Calculated properties

- Ru2TaIn (P4/mmm): DFT (r2SCAN) ΔHf -0.41 eV atom⁻¹
- EuNi2Ga3 (Cmcm): DFT (r2SCAN) ΔHf -0.55 eV atom⁻¹
- ordered Sn₀.₈Ge₀.₂S (I4): DFT (r2SCAN) ΔHf -0.34 eV atom⁻¹
- AgAsMoO₆ (P2₁2₁2₁): DFT (r2SCAN) ΔHf -1.47 eV atom⁻¹